At the LAK level, δ-AuSn [P6_3/mmc] shows a density of states within about 0.4 eV of the Fermi level of 0.311 states/eV per atom.
At the mBEEF level, the Ag_Pd defect in ZrPd2O6 [P-31m] (on 1 of 6 sublattice sites) shows a net spin moment of the cell of 1 μB and a largest spin moment on one atom of 0.401 μB.